PET-OMat-S+D3(BJ) (machine-learned potential) run on MgZnSe₂ (space group R3m), uniaxial [112̄0] strain of +0.5% finished: volume per atom = 24.3 Å³ per atom